compound	space group	theory	result
Y5Ga2Sb2	#64	r²SCAN+rVV10	magnitude of e²qQ/h at the Sb site 25.0 MHz; highest nuclear quadrupole resonance frequency of antimony 6.92 MHz
SrNi2Si2	#63	DFT-r2SCAN	magnitude of e²qQ/h at the Ni site 10.9 MHz; highest nuclear quadrupole resonance frequency of nickel 5.46 MHz; Si-site Vzz 4.48 ×10²¹ V/m²; silicon electric field gradient (EFG) asymmetry parameter 0.46
C8H8INO	#14	r²SCAN+rVV10	magnitude of e²qQ/h at the N site 3.12 MHz; highest nuclear quadrupole resonance frequency of nitrogen 2.71 MHz; I-site Vzz 107 ×10²¹ V/m²; iodine electric field gradient (EFG) asymmetry parameter 0.09; magnitude of e²qQ/h at the I site 1783 MHz; highest nuclear quadrupole resonance frequency of iodine 534 MHz
Fr4BeBi2	#166	r²SCAN+rVV10	magnitude of e²qQ/h at the Bi site 69.7 MHz; highest nuclear quadrupole resonance frequency of bismuth 11.6 MHz